According to DFT-PBE, the (11-20) surface of Cd2SSe in R-3m (4.0 Å film) has an ionization potential of 5.37 eV.
At the DFT-PBE level, a neutral Se-on-Mo antisite (Se(Mo)) in trigonal WMoS2Se2 in P3m1, trigonal (24-atom supercell at -1.5% equibiaxial strain parallel to (0001), pure elements as reservoirs) (remark: doubtful: it includes the strain energy of another functional's geometry) shows a formation energy of 6.25 eV.
At the DFT-PBE level, orthorhombic TiMo2Si6 in C222, orthorhombic shows a lattice constant a of 4.703 Å, a lattice constant b of 8.096 Å and a lattice constant c of 6.492 Å.
According to PBE+D3(BJ), a neutral Si-on-Sn antisite (Si(Sn)) (site 3 of 3) in orthorhombic ordered Si0.5Sn0.5 in Imm2, orthorhombic (30-atom host supercell, Sn-rich regime) (remark: doubtful: it includes the strain energy of another functional's geometry) has a formation energy of -0.69 eV.
At the DFT-r2SCAN level, the (010) facet of orthorhombic PtNiSi2 in Pmc2_1, orthorhombic (film 17.6 angstroms in thickness) shows a density of states at the Fermi level of 0.460 states/eV per atom.
At the WC level, trigonal HfZr2N3 in P-3m1, trigonal (remark: doubtful: it includes the strain energy of another functional's geometry) shows a formation energy of -2.16 eV/atom.
According to DFT-PBE, P substituting for Ge (next to 1 Pb and 3 Si) in PbSiGe2 in R3m (1 in 14) has a lattice constant a of 4.230 Å, a lattice constant c of 21.14 Å, a mean distance from the doped site to its 4 nearest neighbours of 2.560 Å and a change in volume per atom of 0.035 %.
According to PBEsol+D3(BJ), a sheet of tetradymite-type Sb2SeTe2 in R-3m (1 layer) has an ionization potential of 4.96 eV.
According to vdW-DF-C09, a nanosheet of rhombohedral ZnSiCS in R3m, rhombohedral (3-layer) (remark: doubtful) has a work function of 3.78 eV.
According to DFT (LDA), the (001) facet of monoclinic ordered Ge0.5Si0.5O2 in P2_1, monoclinic (film 7.0 angstroms in thickness) has an electron affinity of 5.50 eV.
According to Stillinger-Weber (force field), orthorhombic ordered CdSe0.75Te0.25 in Pmm2, orthorhombic has a volume of 29.2 Å³/atom.
At the DFT-r2SCAN level, hexagonal ScZnSi in P-6m2, hexagonal (remark: doubtful: it relaxed to a cell whose proportions differ from the given one's by over 8%) shows a density of states within about 0.4 eV of the Fermi level of 0.505 states/eV per atom.
At the DFT (LDA) level, MgPbTi2O6 in I4mm shows a hole mass (harmonic mean over directions) of 0.721 m_e.
According to optB88-vdW, the (10-10) facet of wurtzite GaAs (film 3.5 angstroms in thickness) has an electron affinity of 3.75 eV. As measured, GaAs (cubic, F-43m) has an electron affinity of 4.07 eV.
According to PET-MAD-S 1.6 (machine-learned potential), rhombohedral Al8As3PBi4 in R3m, rhombohedral has an elastic constant C44 of 27.92 GPa, a highest zone-centre vibration of the computed cell of 383.4 cm⁻¹ and an energy of mixing from Al2AsBi and Al2PBi in the R3m structure of 1.191 meV/atom.
According to DFT-r2SCAN, a neutral vacant N site (Va(N)) (site 5 of 8) in monoclinic ordered Si0.5Ge2.5N4 in Pm, monoclinic (pure-element reservoirs, 28-atom supercell) has a formation energy of 3.00 eV.
At the DFT-PBE level, the (001) facet of monoclinic Ni3Ga2Sb2 in C2/m, monoclinic (film 15.4 angstroms in thickness) shows a work function of 4.11 eV.
At the MACE-MPA-0 (machine-learned potential) level, Sn substituting for Al (Sn(Al)) in rhombohedral MgAl in R-3m, rhombohedral (site fraction 1/16) shows a substitution energy of -0.20 eV.
According to PBE+D3(BJ), monoclinic ZnWO4 in C2/c, monoclinic has a formation energy of -1.89 eV/atom. Experimentally, ZnWO4 (P2/c) has a formation enthalpy of -293 kcal/mol (298 K).
According to PBE0, Pb2HfTiO6 in P4mm has a theoretical widest gap near the Fermi level of 4.190 eV and a theoretical gap between filled and empty levels of 4.190 eV.
According to SevenNet-0 (machine-learned potential), the (010) facet of monoclinic InGa2Sb3 in Cm, monoclinic (film 13.5 angstroms in thickness) has a surface energy of 0.33 J/m2.
At the DFT-PBE level, the (110) surface of CrCo in P4/mmm (6.9 Å film) (remark: doubtful: it includes the strain energy of another functional's geometry) shows a surface energy of 3.28 J/m2.
According to MACE-MPA-0 (machine-learned potential), monoclinic SnGeSi in Cm, monoclinic has a formation energy of 0.09 eV/atom.
According to DFT-HSE06, trigonal K3AgCr2O8 in P-3m1, trigonal has a theoretical band gap of 3.60 eV.